{"compound": "tetragonal Al2GeSb2", "space_group": "P-42m, no. 111", "method": "r2SCAN+rVV10", "magnetic moment [μB per atom]": 0.00}
{"compound": "orthorhombic AlZnPO", "space_group": "Pca2_1, no. 29", "method": "r2SCAN+rVV10", "magnetic moment [μB per atom]": 0.00}
{"compound": "tetragonal NbZrO4", "space_group": "I4_1md, no. 109", "method": "r2SCAN meta-GGA", "magnetic moment [μB per atom]": 0.17}
{"compound": "trigonal Bi2Sn5Ag3", "space_group": "P3m1, no. 156", "method": "r2SCAN+rVV10", "magnetic moment [μB per atom]": 0.00}
{"compound": "orthorhombic WIrAg2O6", "space_group": "Cmcm, no. 63", "method": "r2SCAN meta-GGA", "magnetic moment [μB per atom]": 0.00}
{"compound": "monoclinic KCs5AsI3", "space_group": "C2/m, no. 12", "method": "r2SCAN meta-GGA", "magnetic moment [μB per atom]": 0.00}
{"compound": "trigonal SnNiTe3", "space_group": "P3, no. 143", "method": "r2SCAN+rVV10", "remark": "the magnetic order is undecided", "magnetic moment [μB per atom]": 0.02}
{"compound": "rhombohedral AlGaAu", "space_group": "R-3m, no. 166", "method": "r2SCAN meta-GGA", "magnetic moment [μB per atom]": 0.00}
{"compound": "Fe2SiO4(PO4)", "space_group": "Pmma", "method": "r2SCAN+U", "magnetic moment [μB per atom]": 0.75}
{"compound": "monoclinic TiBN2", "space_group": "P2_1, no. 4", "method": "r2SCAN meta-GGA", "magnetic moment [μB per atom]": 0.00}
{"compound": "hexagonal Zr3HfC2", "space_group": "P6_3/mmc, no. 194", "method": "r2SCAN meta-GGA", "magnetic moment [μB per atom]": 0.00}
{"compound": "monoclinic In2NiCaO5", "space_group": "P2/m, no. 10", "method": "r2SCAN+U", "magnetic moment [μB per atom]": 0.00}
{"compound": "Sc2TaS5", "space_group": "C2/m", "method": "r2SCAN+rVV10", "magnetic moment [μB per atom]": 0.00}
{"compound": "rhombohedral SnCuP", "space_group": "R-3m, no. 166", "method": "r2SCAN+rVV10", "magnetic moment [μB per atom]": 0.00}
{"compound": "tetragonal BiBa2NaO", "space_group": "P4/mmm, no. 123", "method": "r2SCAN+rVV10", "magnetic moment [μB per atom]": 0.00}
{"compound": "CaMgSc2Ti5V6N15", "space_group": "C2", "method": "r2SCAN meta-GGA", "magnetic moment [μB per atom]": 0.00}
{"compound": "tetragonal SnCdTl2Te4", "space_group": "I-42m, no. 121", "method": "r2SCAN+rVV10", "magnetic moment [μB per atom]": 0.00}
{"compound": "monoclinic Fe2CdTe4", "space_group": "Pc, no. 7", "method": "r2SCAN meta-GGA", "magnetic moment [μB per atom]": 0.00}
{"compound": "cubic VMg3O4", "space_group": "Pm-3m, no. 221", "method": "r2SCAN meta-GGA", "magnetic moment [μB per atom]": 0.00}
{"compound": "Cu3Sn2O5", "space_group": "P4/nmm", "method": "r2SCAN+rVV10", "magnetic moment [μB per atom]": 0.00}
{"compound": "Sr3Sc3Sb4", "space_group": "C2/m", "method": "r2SCAN meta-GGA", "remark": "the magnetic order is undecided", "magnetic moment [μB per atom]": 0.28}
{"compound": "wurtzite ZnO", "space_group": "P6_3mc, no. 186", "method": "r2SCAN meta-GGA", "magnetic moment [μB per atom]": 0.00, "experiment": "ZnO (P63mc): saturation moment per atom 0.0045 μB (298 K, defect-induced magnetism, 480 nm thick film, maximum versus thickness; bulk is diamagnetic, SQUID magnetometry)"}
{"compound": "rhombohedral NiOHF", "space_group": "R3m, no. 160", "method": "r2SCAN+U+rVV10", "remark": "the magnetic order is undecided", "magnetic moment [μB per atom]": 0.00}
{"compound": "tetragonal Mo2SrO4", "space_group": "P4_2/mmc, no. 131", "method": "r2SCAN meta-GGA", "magnetic moment [μB per atom]": 0.00}